First-principles data

PBEsol run on Al2As4Ga3Sb in R3m, no. 160 (remark: without LO-TO splitting) finished: highest optical phonon frequency at Γ = 363 1/cm
LDA run on Ca2IrZn6 in P-3m1, no. 164 (remark: doubtful) finished: density of states N(E) averaged over approximately EF ± 0.2 eV = 0.327 states/eV per atom
N12 run on AsGeNa in R3m, no. 160 finished: bulk modulus B0 = 35 GPa
HLE16 run on GaN5Sc2Y2 in Immm, no. 71, at the lattice parameters of Y2Sc2InN5 finished: calculated VBM–CBM gap = 1.0 eV
MACE-MPA-0 (machine-learned potential) run on O4RbSe in P-1, no. 2, at the lattice parameters of KSeO4 (remark: without LO-TO splitting) finished: highest optical phonon frequency at Γ = 860 1/cm
PBEsol run on La4O4STe in Cmmm, no. 65, (100) biaxial strain, ε = -0.8% finished: atomic volume = 20 Å^3/atom
SCAN+rVV10 run on F2O6P2Se in P-3, no. 147 finished: hole effective mass mh* harmonically averaged over directions = 3.767 m_0
PET-OMat-S (machine-learned potential) run on PrRhSi in P4/nmm, no. 129 finished: elastic tensor component C44 = 43.28 GPa, VRH Poisson's ratio = 0.199, longitudinal wave speed cL in a polycrystal = 3.906 km s⁻¹, polycrystalline transverse sound velocity = 2.394 km s⁻¹, Debye temperature from elastic wave velocities = 285.9 K
TPSS run on Be5Pd in F-43m, no. 216 finished: calculated VBM–CBM gap = 0.0 eV
HSE06 run on CaScCu2Si2 in P-3m1, on the lattice of CaScCu2Ga2 finished: calculated VBM–CBM gap = 0.0 eV
PBEsol run on InPd2W in P4/mmm, no. 123 (remark: doubtful) finished: resistivity ρ at 300 K = 16 uOhm cm
PET-MAD-S 1.6 (machine-learned potential) run on MoAs2 (molybdenum diarsenide) in C2/m, no. 12 (remark: without LO-TO splitting) finished: highest optical phonon frequency at Γ = 274 1/cm
SevenNet-0 (machine-learned potential) run on Fe2Co3Pt in P4mm (remark: doubtful: it relaxed to a cell whose proportions differ from the given one's by over 8%) finished: minimum optical phonon frequency ω_min at the Γ point (imaginary modes negative) = 80.07 1/cm
TM run on TiSi2C3 in P3m1, -3% uniaxial strain along [0001] finished: atomic volume = 11 Å^3/atom
GFN1-xTB (tight binding) run on GeSi4Sn in P3m1, no. 156 (remark: without LO-TO splitting) finished: highest optical phonon frequency at Γ = 466 1/cm
PBEsol run on Sc3Ru2Ni in Cmmm finished: atomic volume = 16 Å^3/atom
optB86b-vdW run on MgCN2 (magnesium carbodiimide) in R-3m, no. 166 finished: calculated minimum direct band gap = 4.641 eV
MACE-MPA-0 (machine-learned potential) run on CuInSrZn2 in Imm2, no. 44 finished: atomic volume = 22 Å^3/atom
PBEsol run on Ag2CaSnCl6 in R3 finished: bulk modulus B0 = 39 GPa
r2SCAN run on Ga2SSeTe in Cc, no. 9 finished: static dielectric constant = 9
r²SCAN+SOC run on Heusler Ru2SiV, under 10 GPa pressure (remark: not the ground state) finished: magnetization M = 0.2 Bohr magnetons per atom
r2SCAN run on CdPb3S5Sn in R3m, no. 160, uniaxial [0001] strain of +1%, laterally clamped finished: calculated minimum direct band gap = 0.660 eV
PBEsol run on Ag3CuIn2 in Pm, no. 6 finished: density of states N(E) averaged over approximately EF ± 0.2 eV = 0.265 states/eV per atom, polycrystalline shear modulus in the Voigt-Reuss-Hill approximation = 33.11 GPa, VRH Young's modulus = 89.51 GPa, VRH Poisson's ratio = 0.352, longitudinal wave speed cL in a polycrystal = 3.841 km s⁻¹, polycrystalline transverse sound velocity = 1.838 km s⁻¹
HISS+SOC run on Ag3Rh in P6_3/mmc, no. 194 finished: calculated VBM–CBM gap = 0.0 eV
r2SCAN run on CdPb3S2Te2 in Pmmm, no. 47 finished: E_f = -0.5 eV per atom
MACE-MPA-0 (machine-learned potential) run on PbSSeSn in Cm, no. 8 finished: minimum optical phonon frequency ω_min at the Γ point (imaginary modes negative) = 34.97 1/cm
LDA run on LuRbS2 in P6_3/mmc, no. 194 finished: minimum optical phonon frequency ω_min at the Γ point (imaginary modes negative) = 39.35 1/cm
PBEsol+SOC run on AsHSr in P2_1/m, no. 11 finished: polycrystalline shear modulus in the Voigt-Reuss-Hill approximation = 22.29 GPa, VRH Young's modulus = 55.68 GPa, VRH Poisson's ratio = 0.249, longitudinal wave speed cL in a polycrystal = 3.967 km s⁻¹, polycrystalline transverse sound velocity = 2.293 km s⁻¹
PBEsol run on Au2S in Pn-3m, +0.8% uniaxial strain along [111] finished: E(ε) − E(0) = 0.055 meV per atom, uniaxial stress (tension positive) = 0.086 GPa
optPBE-vdW run on Ir2Ta in Cmcm, no. 63 finished: E_f = -0.5 eV per atom
MACE-MPA-0 (machine-learned potential) run on Au2Ga2Zn in P-3m1, no. 164 finished: minimum optical phonon frequency ω_min at the Γ point (imaginary modes negative) = 36.43 1/cm
PBEsol run on GeO4Si in Cmmm, no. 65, (010) biaxial strain, ε = -0.8% finished: E(ε) − E(0) = 2.800 meV per atom, average in-plane stress (tensile positive) = -6.436 GPa